Calculated properties

Within GGA-PBEsol, ordered Sn0.5Si0.5O2 [I-4, tetragonal] (-3.6% uniaxial strain along [001]) (remark: doubtful) is found to have a hole effective mass (harmonic mean over directions) of 4.230 m₀.
CsBr [Fm-3m] (on the lattice of CsCl) was studied in GGA-PBE, where its calculated minimum direct band gap equals 4.622 eV. Experiment gives unstrained CsBr (Pm-3m) a band gap of 7.3 eV.